Computed values

| crystal | symmetry | case | method | remark | result |
|---|---|---|---|---|---|
| GeSe$_2$ (amorphous) | - | reaction Ge-Se + HBr → Ge-Br + H-Se of one molecule with one Ge-Se bond, at a typical 2.65 Å bond making Ge–Se–Ge angles of 97° and 105°, target Ge bonded to 3 Se, leaving Se to 3 Ge | PBE0-D3(BJ) on r2SCAN+rVV10 geometries | barely checked against measurements; a learned potential made the glass; probably about 0.2 eV too low, to judge by coupled cluster on molecules; the attacked bond doesn't fully break | TS energy (relative to the isolated molecule and bare glass) 0.96 eV; ΔE‡ relative to the molecule's lowest minimum beside the bond 0.96 eV |
| Al_Zr defect near the interface between amorphous ZrO$_2$ and the amorphous Al$_2$O$_3$ beneath it | - | a-ZrO$_2$ side, 0.7 Å from interface 1, site with 7 O nearest neighbors | DFT-HSE06 | one site in one model; this method missed its lab check | isotropic O-17 hyperfine coupling constant of the atom with the largest spin density, charge state 0 -40.2 MHz |
| OH-terminated α-cristobalite SiO$_2$(101), 4.9 single SiOH/nm² | - | reaction O-Mn(iPr-amd)* + H2O + H2O → O-Mn(OH)* + HiPr-amd + H2O (co-reactant's ligand exchange; following O-H* + Mn(iPr-amd)2 → O-Mn(iPr-amd)* + HiPr-amd; the grafted Mn is bonded to one O and one OH of the surface; iPr-amd = N,N'-diisopropylacetamidinato), A = 1.63 nm² per surface cell | r2SCAN+rVV10 | - | zero-point vibrational contribution to the activation energy out of the adsorbed precursor state -0.16 eV; ΔZPE of the transition state relative to the separated reactants 0.04 eV; zero-point correction to the co-adsorption energy of both molecules before reaction 0.20 eV; ΔE$_{ZPE}$ of the overall reaction, from separated reactants to separated products 0.11 eV |
| Au | Fm$\bar{3}$m | diffusion of interstitial B, B$_2$H$_6$/H$_2$ atmosphere at 1 bar per gas, treated as a dilute solid solution with no compound precipitation | PBEsol + harmonic transition-state theory on rescaled r2SCAN geometries and vibrations | the same calculation in r2SCAN missed its lab check on diffusivities; beyond the dilute limit, so only a formal value | log₁₀[Φ/(atoms m⁻¹ s⁻¹)] at 800 °C 17.9 |